DFT results

Co in P63/mmc, free-standing 2.38 nm thick (0001) film, 12 atomic layers by PBEsol => highest atom-resolved magnetic moment 1.69 μB, algebraically smallest magnetic moment on any atom (largest moment defined as positive) 1.56 μB, signed sum of atomic magnetic moments in the 12-atom cell 19.08 μB